Formula & Symmetry & System & Method & Result & lab value \\
\hline
La₂S₂Te & I4/mmm & - & PBEsol & density 5.383 g/cm³; mean distance to the nearest neighbour 2.951 Å; lattice constant a 4.533 Å; lattice constant c 14.10 Å; mean distance from the La site to its 4 nearest neighbours 2.749 Å & - \\
tungsten monocarbide & Fm3̄m & - & r2SCAN & density 15.57 g/cm³; mean distance to the nearest neighbour 2.186 Å; lattice constant a 4.371 Å; shortest distance from W to another atom 2.186 Å & a = 4.266 Å (γ, cubic B1); WC (P-6m2): density = 15.7 g/cm³ (pore-free) \\
Pd₄Al₃Ga₃ & Pm & Pm-ordered, unlike-pair fraction 61% & r2SCAN & density 7.430 g/cm³; mean distance to the nearest neighbour 2.527 Å; lattice constant a 5.196 Å; lattice constant b 8.435 Å; lattice constant c 7.300 Å; β of the conventional cell 90.00 ° & - \\
W₄S₆TeSe & P1 & - & r2SCAN+D3(BJ) & density 8.123 g/cm³; mean distance to the nearest neighbour 2.438 Å; lattice constant a 6.444 Å; lattice constant b 6.444 Å; lattice constant c 6.693 Å; mean distance from the W site to its 6 nearest neighbours 2.461 Å & - \\